bixbyite In2O3, Li incorporated on the In sublattice (Li_In), substitutional on Wyckoff letter d (multiplicity 24), surrounded by 6 oxygen atoms averaging 2.19 Å away; HSE06 hybrid DFT (remark: this charge state isn't settled); minimum Li–O interatomic distance in charge state +3: 1.86 Å; Li dopant offset from the lattice site at q = +3: 0.69 Å; minimum Li–O interatomic distance in charge state +1: 2.00 Å; Li dopant offset from the lattice site at q = +1: 0.43 Å; minimum Li–O interatomic distance in charge state 0: 2.09 Å; Li dopant offset from the lattice site at q = 0: 0.19 Å
ZrO2 (Pca21), Li on Zr's site; r2SCAN meta-GGA; minimum Li–O interatomic distance in charge state +1: 1.94 Å; Li dopant offset from the lattice site at q = +1: 0.52 Å; minimum Li–O interatomic distance in charge state 0: 1.88 Å; Li dopant offset from the lattice site at q = 0: 0.49 Å
baddeleyite-type HfO2, Li in an interstitial position (Li_i); HSE06 hybrid DFT; minimum Li–O interatomic distance in charge state +1: 1.83 Å; minimum Li–O interatomic distance in charge state 0: 1.83 Å
rutile SnO2, Li incorporated on the Sn sublattice (Li_Sn); HSE06 hybrid DFT; minimum Li–O interatomic distance in charge state -1: 2.09 Å; Li dopant offset from the lattice site at q = -1: 0.01 Å; minimum Li–O interatomic distance in charge state -2: 2.03 Å; Li dopant offset from the lattice site at q = -2: 0.13 Å; minimum Li–O interatomic distance in charge state -3: 2.10 Å; Li dopant offset from the lattice site at q = -3: 0.01 Å